The (10-11) surface of Si3Te2Se in P-3m1 was studied in r2SCAN+rVV10, where its surface energy equals 0.37 J/m2.
Within r²SCAN, the (11-22) surface of ordered Sr0.5Ca0.5P in P-62m (remark: may be polar) is found to have a surface energy of 0.86 J/m2.
Within r²SCAN, the (211) surface of pyrochlore Ca2Ru2O7 (remark: may be polar) is found to have a surface energy of 1.48 J/m2.
Within r²SCAN, the (21-30) surface of MgZn2-type ScTc2 is found to have a surface energy of 2.39 J/m2.